Simulation summary

According to DFT (PBEsol), manganese aluminum boride MAB phase (Cmmm) ((001) in-plane biaxial strain of +2.4%) has a magnetic moment per atom of 0.2 μB/atom. When unstrained AlCu (η, C2/m) is measured, the density is 5.31 g/cm³. At the r2SCAN meta-GGA level, η2-AlCu ((001) in-plane biaxial strain of +1.5%) shows a cell length a of 12.15 Å, a b-axis lattice constant of 4.130 Å, a unit-cell parameter c of 6.825 Å, a theoretical density of 5.388 g cm⁻³, a mean NN distance of 2.455 Å and a shortest Cu nearest-neighbour distance of 2.398 Å. At the r2SCAN meta-GGA level, CoNiAgCu (Pmm2) (uniaxial strain ∥ [001]: -1%) shows an average volume per atom of 13 A^3/atom. At the Stillinger-Weber (force field) level, Cd$_2$Hg$_2$S$_3$Se (Pm) ((010) in-plane biaxial strain of -1.5%) shows an average volume per atom of 25 A^3/atom. At the DFT (PBEsol) level, W$_3$Ta$_7$ (C2/m) shows an average volume per atom of 17 A^3/atom. According to DFT-LDA, Ba2LuBiO6 (C2/m) (remark: doubtful) has a harmonic average of the effective mass of holes over crystal directions of 1.064 m_e. At the DFT-LDA level, PdCu$_4$Sn (F-43m) shows a calculated E$_{gap}$ of 0.0 eV. At the TASK level, SrZrSeO$_6$ (P312) (remark: doubtful) shows a harmonic average of the effective mass of holes over crystal directions of 4.638 m_e. At the vdW-DF2 level, Mo$_3$Ti$_2$Se$_7$Te$_3$ (P3m1) shows a DOS near E$_F$ (about ±0.4 eV) of 0.571 states/eV per atom. According to MACE-MPA-0 (machine-learned potential), NbV4Rh5 (P4/mmm) (+2.4% uniaxial strain along [100]) has an average volume per atom of 14 A^3/atom. According to MACE-MPA-0 (machine-learned potential), CuAg4Zn4 (I4/mmm) (remark: without LO-TO splitting) has a highest phonon wavenumber at q = 0 (without LO–TO splitting) of 160 cm^-1. At the MACE-MPA-0 (machine-learned potential) level, RuPd$_3$GeSi$_3$ (R3) shows a minimum optical phonon frequency ω$_{min}$ at the Γ point (imaginary modes negative) of 36.23 cm^-1. At the PET-OMat-S (machine-learned potential) level, Ba$_3$Zn$_6$Al$_3$SiGe$_2$ (C2) shows a bulk modulus K of 49 GPa. According to r2SCAN meta-GGA, MgHg$_2$ZnSe$_4$ (Ama2) (remark: doubtful: it includes the strain energy of another functional's geometry) has a relative energy E$_{rel}$ (reference: I-42m ordering) of 9.715 meV atom⁻¹. According to HISS, MoReGaC (P-3m1) (using the MoMnGaC cell parameters) has a calculated E$_{gap}$ of 0.0 eV. At the N12 level, Pb$_3$SnSe$_3$Te (Amm2) shows a calculated E$_{gap}$ of 0.0 eV. According to DFT (PBEsol), ZnGeSb$_2$ (R3m) has an E$_f$ of 0.1 eV/atom. According to HSE06 hybrid DFT, MgLaNi$_2$As$_2$ (P-3m1) has a DOS near E$_F$ (about ±0.2 eV) of 0.279 states/eV per atom. At the SCAN level, PbFeBa2S6 (P4/mmm) shows a calculated E$_{gap}$ of 0.0 eV. According to DFT (PBEsol), Ca$_2$Cu$_2$CoO$_2$S$_2$ (I4/mmm) has a spin polarization near the Fermi level of -81.23 % and a largest local spin magnetic moment μ$_{spin}$ of 1.251 μB. At the DFT (PBEsol) level, Zr$_2$BP (Cmcm) shows a bulk modulus K of 130 GPa. At the r2SCAN meta-GGA level, Be$_4$Mg$_2$SeTe$_5$ (Cm) (under an applied pressure of 2 GPa) shows an average volume per atom of 24 A^3/atom. According to DFT (PBEsol), MnZnGa$_4$O$_8$ (F-43m) has a magnetic moment per atom of 0.4 μB/atom. According to PET-OMat-S (machine-learned potential), CdAl4P4Te (R3m) has a modulus of rigidity (Hill average) of 32.66 GPa, a Hill Young's modulus E$_H$ of 84.57 GPa, a second-order elastic constant C$_{11}$ of 120.0 GPa, a second-order elastic constant C$_{12}$ of 41.92 GPa, a second-order elastic constant C$_{13}$ of 38.22 GPa and a second-order elastic constant C$_{33}$ of 142.2 GPa.